First-principles data

B3LYP-D4/C-PCM run on aqueous reaction between the OH⁻ anion and Si(OH)3-CH2SiH3 (a cluster analogue of SiC or SiCO) that breaks the Si–C linkage, 2 further explicit waters, etchant at 1 mol/L, associative path (remark: this method missed its lab check) finished: Gibbs energy rise at 25 °C (between the two points that set ωB97M-V's barrier) = 124.4 kJ/mol
B3LYP-D4/C-PCM run on the aqueous cleavage of the Si-N bond of Si(OH)-NH at a corner of the cage Si4(NH)6, whose other corners bear H (a cluster model of silicon nitride) by H3PO4, 3 further explicit waters, etchant at 1 mol/L, associative path (remark: this method missed its lab check; ωB97M-V's Si-N barriers are far below those from measured etch rates) finished: Gibbs energy rise at 25 °C (between the two points that set ωB97M-V's barrier) = 27.2 kJ/mol
B3LYP-D4/C-PCM run on Si-Si scission by F⁻(aq) (Si model cluster: Si(OH)3-SiH3), no further explicit waters, etchant at 1 mol/L, associative path (remark: this method missed its lab check; with so few waters the separated reactants lie too high, so the etchant seems too reactive) finished: Gibbs energy rise at 25 °C (between the two points that set ωB97M-V's barrier) = 30.5 kJ/mol
B3LYP-D4/C-PCM run on the aqueous cleavage of the Si-N bond of Si(NH2)3-NH2 (a cluster model of silicon nitride) by water (helped by HF), 3 further explicit waters, etchant at 1 mol/L, associative path (remark: this method missed its lab check; ωB97M-V's Si-N barriers are far below those from measured etch rates) finished: Gibbs energy rise at 25 °C (between the two points that set ωB97M-V's barrier) = 50.8 kJ/mol
B3LYP-D4/C-PCM run on Si-Si bond oxidation by H2O2 in water (silicon cluster model Si(OH)3-SiH3), 2 further explicit waters, etchant at 1 mol/L, multistep oxidation (remark: this method missed its lab check) finished: Gibbs energy rise at 25 °C (between the two points that set ωB97M-V's barrier) = 78.8 kJ/mol
B3LYP-D4/C-PCM run on reaction of H3O⁺(aq) with the ZrO2 model cluster Zr(OH)2F-OZr(OH)3 that hydrolyzes the Zr–O bond, 3 further explicit waters, etchant at 1 mol/L, hydrolysis (remark: this method missed its lab check; the metal has fewer neighbors than in many solids, so may react far more easily than its film; the metal may hold too few waters; ωB97M-V's barriers on metals are below measured ones; forms with a further bridge, which can be much lower, were left out) finished: Gibbs energy rise at 25 °C (between the two points that set ωB97M-V's barrier) = 55.4 kJ/mol
B3LYP-D4/C-PCM run on HF2⁻ attack on a Si(OSiH3)F2-OSiH3 cluster representing SiO2 with Si–O bond rupture in aqueous medium, 3 further explicit waters, etchant at 1 mol/L, associative path (remark: this method missed its lab check) finished: Gibbs energy rise at 25 °C (between the two points that set ωB97M-V's barrier) = 50.5 kJ/mol
B3LYP-D4/C-PCM run on the aqueous cleavage of the B-O bond of B(OH)2-OSi(OH)3 (a cluster model of borosilicate glass) by F⁻ with NH4⁺, 3 further explicit waters, etchant at 1 mol/L, its parts already together, associative path (remark: this method missed its lab check) finished: Gibbs energy rise at 25 °C (between the two points that set ωB97M-V's barrier) = 53.5 kJ/mol